First-principles data

crystal & system & functional & remark & log10 of the net rate per site in s⁻¹, ignoring competing reactions (150 °C) & log10 of the net rate per site in s⁻¹, ignoring competing reactions (250 °C) & log10 of the net rate per site in s⁻¹, ignoring competing reactions (350 °C) & log10 of the net rate per site in s⁻¹, ignoring competing reactions (450 °C) \\
\hline
a-SiO2 with an OH site density of 4.1 sites/nm² & reaction C4H12NSi* + H2 → C4H13NSi + H* at a full inhibitor layer of bis(dimethylamino)dimethylsilane (bound by SiMe2(NMe2)2 + H* → SiC4H12N* + C2H7N; 2.1 per nm²), 1.45 nm² cell, gas at 10 Pa & transition-state theory on ωB97M-V//r2SCAN+rVV10 & r2SCAN+rVV10 missed its lab check on layers' densities and losses; one patch of a glass that a learned potential made; the loss may only thin the layer; the slab has a lower form & -29.5 & -23.3 & -19.1 & -16.1 \\